[r2SCAN with half a core hole] amorphous In-Zn oxide (In:Zn = 1:5), O atom (neighbours Zn at 1.91 Å (which has 3 O), Zn at 1.93 Å (4 O), Zn at 2.02 Å (4 O), Zn at 2.03 Å (4 O)), defect-free, quenched sample 4, 1 eV broadening, energy scale calibrated to ZnO's measured peak (remark: not checked against measurements; a learned potential made the glass): peak cross-section of the O K-edge absorption (1st of 2 peaks) = 0.90 Mb, peak cross-section of the O K-edge absorption (2nd of 2 peaks) = 1.07 Mb